Computed values

| crystal | system | method | remark | result |
|---|---|---|---|---|
| monoclinic (P21/c) HfO2 where La and Gd occupy 6.25% and 6.25% of the cation sites and compensating vacancies occupy 3.12% of the O sites | 0 GPa, Hf28La2Gd2O62 quasirandom supercell, single configuration | DFT-HSE06 | - | mean static permittivity (at fixed strain) 18.4; lowest principal static permittivity (at fixed strain) 16.0; middle principal static permittivity (at fixed strain) 19.0; highest principal static permittivity (at fixed strain) 20.2 |
| ZrO2 with the monoclinic P21/c structure and dual cation substitution by Sc (12.5%) and Ta (12.5%) | 0 GPa, Zr24Sc4Ta4O64 quasirandom supercell, single configuration | DFT-PBEsol | - | mean static permittivity (at fixed strain) 21.1; lowest principal static permittivity (at fixed strain) 17.1; middle principal static permittivity (at fixed strain) 22.0; highest principal static permittivity (at fixed strain) 24.2 |
| rutile-structured TiO2 with 1 aluminum substituted for titanium and 1 interstitially incorporated hydrogen per 8 formula units | most stable configuration found, (110)-oriented film coherently strained on IrO2, P1 symmetry, axes of the ideal rutile cell with a ≤ b, monodomain, 0 K, fixed strain | DFT (LDA) | the same calculation in r2SCAN+rVV10 missed its lab check; the cell is polar, so this may be a frozen ferroelectric's response; undoped rutile TiO2 comes out much too soft | mean static permittivity 65.3; static permittivity normal to the film 74.0; static permittivity along a 58.2; static permittivity along b 68.7; static permittivity along c 68.8 |
| rutile TiO2 with 2 Al for Ti and 1 O vacancy in 8 formula units | lowest arrangement found, (001) film at -2% biaxial strain, space group Cm, the ideal rutile cell's axes a ≤ b, single domain at 0 K and fixed strain | DFT-PBEsol | the same calculation in r2SCAN+rVV10 missed its lab check; undoped rutile TiO2 comes out much too soft | mean static permittivity 45.0; static permittivity normal to the film 71.7; static permittivity along a 31.6; static permittivity along b 31.6; static permittivity along c 71.7 |
| layered perovskite Sr4Ti3O10 (Ruddlesden-Popper type) with Zr occupying 1 of the Ti sites in every 2 formula units | stress-free, space group C2/m, the ideal Ruddlesden-Popper cell's axes a ≤ b, single domain at 0 K and fixed strain | r2SCAN+rVV10 with PBEsol's Born charges and ε∞ | this method missed its lab check | mean static permittivity 134; static permittivity along a 178; static permittivity along b 178; static permittivity along c 46.3 |
| tetragonal (P42/nmc) Hf0.5Zr0.5O2 with Ga on 12.5% of the cation sites and compensating vacancies on 3.12% of the O sites | clamped to the polar phase's (111) plane at 0% biaxial strain, in its own lowest orientation, one quasi-random Hf14Zr14Ga4O62 cell | DFT-PBEsol | the same calculation in r2SCAN+rVV10 missed its lab check; the tetragonal cell is distorted, and is tetragonal only on average; linear only in small fields | mean static permittivity (at fixed strain) 29.2; static permittivity normal to the film (at fixed strain, with its fourfold axis at about 55° to the film's normal) 28.0; lowest principal static permittivity (at fixed strain) 23.0; middle principal static permittivity (at fixed strain) 31.4; highest principal static permittivity (at fixed strain) 33.2 |
| tetragonal (P42/nmc) phase of HfO2 doped with Sc on 6.25% of cation sites, with 1.56% of the O sites vacant for charge compensation | film constrained in plane to the (111) net of the polar phase, biaxially strained by +2%, own lowest-energy orientation, alloy modeled by one Hf30Sc2O63 SQS | r2SCAN+rVV10 | this method missed its lab check; the tetragonal cell is distorted, and is tetragonal only on average | mean static permittivity (at fixed strain) 29.9; static permittivity normal to the film (at fixed strain, with its fourfold axis at about 55° to the film's normal) 24.6; lowest principal static permittivity (at fixed strain) 18.5; middle principal static permittivity (at fixed strain) 28.7; highest principal static permittivity (at fixed strain) 42.3 |
| perovskite-type SrTiO3 in which barium replaces 3 of the strontium atoms in 4 formula units | lowest arrangement found, (001) film clamped to the lattice of SrMoO3, space group Pm, pseudocubic axes a ≤ b, single domain at 0 K and fixed strain | DFT-PBEsol | the same calculation in r2SCAN+rVV10 missed its lab check; functionals disagree over twofold along one direction; for one orientation of the dopants; the cell is polar, so this may be a frozen ferroelectric's response; omits the quantum motion that keeps real SrTiO3 non-polar | mean static permittivity 90.0; static permittivity normal to the film 54.8; static permittivity along a 108; static permittivity along b 108; static permittivity along c 54.7 |
| Hf0.5Zr0.5O2 (polar orthorhombic Pca2₁) doped with Co on 3.12% of the cation sublattice and charge-balanced by vacancies on 1.56% of O sites | 0 GPa, Zr16Hf15CoO63 quasirandom supercell, single configuration | DFT-HSE06 | - | mean static permittivity (at fixed strain) 22.7; static permittivity along the long axis a (at fixed strain) 19.6; static permittivity along b (at fixed strain) 24.0; static permittivity along the polar axis c (at fixed strain) 24.3 |
| tetragonal (P42/nmc) phase of Hf0.5Zr0.5O2 doped with Ba on 6.25% of cation sites, with 3.12% of the O sites vacant for charge compensation | 0 GPa, Hf15Zr15Ba2O62 quasirandom supercell, single configuration | DFT-PBEsol | the same calculation in r2SCAN+rVV10 missed its lab check; the tetragonal cell is distorted, and is tetragonal only on average; linear only in small fields | mean static permittivity (at fixed strain) 31.7; lowest principal static permittivity (at fixed strain) 26.3; middle principal static permittivity (at fixed strain) 30.1; highest principal static permittivity (at fixed strain) 38.6 |
| monoclinic (P21/c) HfO2 with Sc on 6.25% of the cation sites and F on 3.12% of the anion sites | stress-free, one quasi-random Hf30Sc2O62F2 cell | DFT-r2SCAN | - | mean static permittivity (at fixed strain) 17.3; lowest principal static permittivity (at fixed strain) 14.5; middle principal static permittivity (at fixed strain) 18.0; highest principal static permittivity (at fixed strain) 19.4 |
| N-doped m-ZrO2 (P21/c), 3.12% of anion sites substituted, with 1.56% compensating O vacancies | Zr32O61N2 supercell, cell shape and volume relaxed to zero stress | DFT-PBEsol | - | mean static permittivity (at fixed strain) 20.7; lowest principal static permittivity (at fixed strain) 17.4; middle principal static permittivity (at fixed strain) 21.7; highest principal static permittivity (at fixed strain) 22.9 |
| ZrO2 (polar orthorhombic Pca2₁) doped with Mg on 3.12% of the cation sublattice and charge-balanced by vacancies on 1.56% of O sites | (001) film, εxx = εyy = -1%, single SQS cell (Zr31MgO63) | DFT (LDA) | not checked against measurements | mean static permittivity (at fixed strain) 24.0; static permittivity normal to the film (at fixed strain) 26.6; mean optical permittivity 5.41; static permittivity along the long axis a (at fixed strain) 20.3; static permittivity along b (at fixed strain) 25.0; static permittivity along the polar axis c (at fixed strain) 26.6 |
| TiO2 (anatase, 8 f.u.) with Ti partially replaced by 1 In and 1 V | lowest arrangement found, stress-free, space group Cmm2, the ideal anatase cell's axes a ≤ b, single domain at 0 K and fixed strain | r2SCAN+rVV10 with PBEsol's Born charges and ε∞ | this method missed its lab check; the cell is polar, so this may be a frozen ferroelectric's response | mean static permittivity 60.1; static permittivity along a 116; static permittivity along b 43.9; static permittivity along c 19.9 |
| MgO/BeO superlattice (rock salt, (110) orientation) | 2 and 1 cation planes in turn, stress-free, space group P21/m, pseudocubic axes a ≤ b, single domain at 0 K and fixed strain | DFT-PBEsol | not checked against measurements; r2SCAN+rVV10 misses the rise in permittivity seen in real (Be,Mg)O films | mean static permittivity 9.41; static permittivity normal to the layers 7.83; static permittivity along a 8.52; static permittivity along b 8.52; static permittivity along c 11.2 |
| anatase cell of 12 TiO2 units in which aluminum replaces 4 of the titanium atoms and 2 oxygen atoms are missing | space group C2/c, lowest-energy configuration sampled, fully relaxed at zero pressure, a ≤ b in the parent anatase frame, single domain, strain held fixed, 0 K | DFT-PBEsol | the same calculation in r2SCAN+rVV10 missed its lab check | mean static permittivity 17.5; static permittivity along a 16.4; static permittivity along b 19.8; static permittivity along c 16.5 |
| Hf0.5Zr0.5O2 (polar orthorhombic Pca2₁) doped with Be on 3.12% of the cation sublattice and charge-balanced by vacancies on 1.56% of O sites | (001) film, εxx = εyy = -2%, single SQS cell (Zr16Hf15BeO63) | DFT-r2SCAN | not checked against measurements | mean static permittivity (at fixed strain) 21.8; static permittivity normal to the film (at fixed strain) 24.2; mean optical permittivity 4.80; static permittivity along the long axis a (at fixed strain) 18.7; static permittivity along b (at fixed strain) 22.6; static permittivity along the polar axis c (at fixed strain) 24.2 |
| tetragonal (P42/nmc) phase of ZrO2 doped with Zn on 6.25% of cation sites, with 3.12% of the O sites vacant for charge compensation | 0 GPa, Zr30Zn2O62 quasirandom supercell, single configuration | DFT (LDA) | the same calculation in r2SCAN+rVV10 missed its lab check | mean static permittivity (at fixed strain) 37.9; lowest principal static permittivity (at fixed strain) 22.0; middle principal static permittivity (at fixed strain) 43.4; highest principal static permittivity (at fixed strain) 48.3 |
| Ti-doped tetragonal ZrO2 (P42/nmc) with 12.5% of the cation sites substituted | film constrained in plane to the (001) net of the polar phase, biaxially strained by +2%, own lowest-energy orientation, alloy modeled by one Zr28Ti4O64 SQS | r2SCAN+rVV10 | this method missed its lab check; the tetragonal cell is distorted, and is tetragonal only on average | mean static permittivity (at fixed strain) 38.8; static permittivity normal to the film (at fixed strain, with its fourfold axis in the film's plane) 45.0; lowest principal static permittivity (at fixed strain) 19.0; middle principal static permittivity (at fixed strain) 43.9; highest principal static permittivity (at fixed strain) 53.5 |
| ZrO2 in the tetragonal P42/nmc structure with Gd replacing 6.25% of the cations and F replacing 3.12% of the anions | 0 GPa, Zr30Gd2O62F2 quasirandom supercell, single configuration | DFT-HSE06 | the same calculation in r2SCAN+rVV10 missed its lab check | mean static permittivity (at fixed strain) 49.3; lowest principal static permittivity (at fixed strain) 19.5; middle principal static permittivity (at fixed strain) 61.8; highest principal static permittivity (at fixed strain) 66.7 |
| tetragonal (P42/nmc) phase of HfO2 doped with In on 6.25% of cation sites, with 1.56% of the O sites vacant for charge compensation | film constrained in plane to the (001) net of the polar phase, biaxially strained by -2%, own lowest-energy orientation, alloy modeled by one Hf30In2O63 SQS | r2SCAN+rVV10 | this method missed its lab check; the tetragonal cell is distorted, and is tetragonal only on average | mean static permittivity (at fixed strain) 26.3; static permittivity normal to the film (at fixed strain, with its fourfold axis in the film's plane) 30.1; lowest principal static permittivity (at fixed strain) 19.6; middle principal static permittivity (at fixed strain) 29.1; highest principal static permittivity (at fixed strain) 30.2 |
| O-deficient t-Hf0.75Zr0.25O2 (P42/nmc) with 3.12% of O sites vacant and uncompensated | 0 GPa, Hf24Zr8O62 quasirandom supercell, single configuration | DFT (LDA) | the same calculation in r2SCAN+rVV10 missed its lab check; functionals disagree widely | mean static permittivity (at fixed strain) 52.2; lowest principal static permittivity (at fixed strain) 19.1; middle principal static permittivity (at fixed strain) 68.1; highest principal static permittivity (at fixed strain) 69.6 |
| charge-compensated La/Ce co-doped polar orthorhombic Hf0.5Zr0.5O2 (Pca2_1) with La on 12.5% and Ce on 6.25% of cation sites and vacancies on 3.12% of O sites | 0 GPa, Hf13Zr13La4Ce2O62 quasirandom supercell, single configuration | DFT-r2SCAN | the polar phase is strongly distorted | mean static permittivity (at fixed strain) 27.7; static permittivity along the long axis a (at fixed strain) 24.3; static permittivity along b (at fixed strain) 28.3; static permittivity along the polar axis c (at fixed strain) 30.5 |
| perovskite-phase SrSnO3 | epitaxial (001) film, in-plane biaxial strain of 0%, orthorhombic Pnma, pseudocubic a ≤ b, monodomain, 0 K, strain held fixed | r2SCAN+rVV10 with PBEsol's Born charges and ε∞ | not checked against measurements | mean static permittivity 16.0; static permittivity normal to the film 15.9; static permittivity along a 15.9; static permittivity along b 16.4; static permittivity along c 15.9 |
| tetragonal (P42/nmc) HfO2 with uncompensated vacancies on 6.25% of the O sites | stress-free, Hf32O60 cell | DFT-r2SCAN | the same calculation in r2SCAN+rVV10 missed its lab check; the tetragonal cell is distorted, and is tetragonal only on average | mean static permittivity (at fixed strain) 39.7; lowest principal static permittivity (at fixed strain) 19.4; middle principal static permittivity (at fixed strain) 40.3; highest principal static permittivity (at fixed strain) 59.3 |
| perovskite SrTiO3 supercell of 8 formula units with 1 Sr vacancy and 1 O vacancy | lowest arrangement found, stress-free, space group Amm2, pseudocubic axes a ≤ b ≤ c, single domain at 0 K and fixed strain | DFT (LDA) | the same calculation in r2SCAN+rVV10 missed its lab check; functionals disagree on whether it's polar; the cell is polar, so this may be a frozen ferroelectric's response; omits the quantum motion that keeps real SrTiO3 non-polar | mean static permittivity 160; static permittivity along a 84.9; static permittivity along b 84.9; static permittivity along c 311 |
| Hf0.5Zr0.5O2 with the monoclinic P21/c structure and dual cation substitution by La (6.25%) and Ta (6.25%) | film constrained in plane to the (001) net of the polar phase, biaxially strained by -2%, own lowest-energy orientation, alloy modeled by one Hf14Zr14La2Ta2O64 SQS | r2SCAN+rVV10 | not checked against measurements | mean static permittivity (at fixed strain) 19.9; static permittivity normal to the film (at fixed strain, with its long axis along the film's normal and its twofold axis in the film's plane) 16.2; mean optical permittivity 4.78; lowest principal static permittivity (at fixed strain) 16.1; middle principal static permittivity (at fixed strain) 20.3; highest principal static permittivity (at fixed strain) 23.4 |
| monoclinic ZrO2 (P21/c) with Y on 6.25% of its metal sites, 1.56% of its O sites vacant as charge compensation and an extra 3.12% vacant without it | 0 GPa, Zr30Y2O61 quasirandom supercell, single configuration | DFT (LDA) | not checked against measurements | mean static permittivity (at fixed strain) 19.6; mean optical permittivity 5.79; lowest principal static permittivity (at fixed strain) 16.3; middle principal static permittivity (at fixed strain) 20.2; highest principal static permittivity (at fixed strain) 22.3 |
| rutile-structured TiO2 with 2 gallium substituted for titanium and 1 missing oxygen atom per 12 formula units | lowest arrangement found, stress-free, space group Pmm2, the ideal rutile cell's axes a ≤ b, single domain at 0 K and fixed strain | r2SCAN+rVV10 with PBEsol's Born charges and ε∞ | this method missed its lab check; a very soft mode makes the permittivity uncertain along one axis; functionals disagree over twofold along one direction; the cell is polar, so this may be a frozen ferroelectric's response; undoped rutile TiO2 comes out much too soft | mean static permittivity 226; static permittivity along a 109; static permittivity along b 109; static permittivity along c 462 |
| tetragonal (P42/nmc) phase of HfO2 doped with Y on 6.25% of cation sites, with 1.56% of the O sites vacant for charge compensation | film constrained in plane to the (001) net of the polar phase, biaxially strained by -2%, own lowest-energy orientation, alloy modeled by one Hf30Y2O63 SQS | r2SCAN+rVV10 | this method missed its lab check | mean static permittivity (at fixed strain) 38.3; static permittivity normal to the film (at fixed strain, with its fourfold axis in the film's plane) 47.9; lowest principal static permittivity (at fixed strain) 19.9; middle principal static permittivity (at fixed strain) 40.1; highest principal static permittivity (at fixed strain) 54.9 |
| Ce-doped tetragonal ZrO2 (P42/nmc) with 6.25% of the cation sites substituted | film constrained in plane to the (001) net of the polar phase, biaxially strained by -2%, own lowest-energy orientation, alloy modeled by one Zr30Ce2O64 SQS | r2SCAN+rVV10 | this method missed its lab check | mean static permittivity (at fixed strain) 37.7; static permittivity normal to the film (at fixed strain, with its fourfold axis in the film's plane) 49.2; lowest principal static permittivity (at fixed strain) 19.7; middle principal static permittivity (at fixed strain) 44.1; highest principal static permittivity (at fixed strain) 49.2 |
| tetragonal (P42/nmc) HfO2 with Te on 12.5% of the cation sites | stress-free, one quasi-random Hf28Te4O64 cell | DFT-PBEsol | the same calculation in r2SCAN+rVV10 missed its lab check; the tetragonal cell is distorted, and is tetragonal only on average | mean static permittivity (at fixed strain) 46.9; lowest principal static permittivity (at fixed strain) 23.3; middle principal static permittivity (at fixed strain) 37.8; highest principal static permittivity (at fixed strain) 79.7 |